Computed values

vdW-DF-cx predicts that a neutral magnesium antisite on the zinc site (site 3 of 3) in ordered Mg<sub>0.2</sub>Hg<sub>0.2</sub>Zn<sub>0.6</sub>Te (space group Cm) (30 atoms per supercell, pure elements as reference) (remark: doubtful: it includes the strain energy of another functional's geometry) has a defect formation energy of -1.07 eV.
MACE-MPA-0+D3(BJ) (machine-learned potential) gives a neutral Sc-on-Y antisite (site 1 of 2) in Y2ScInN4 (space group Pmm2) (32-atom cell, from the pure elements) a defect formation energy of -0.36 eV.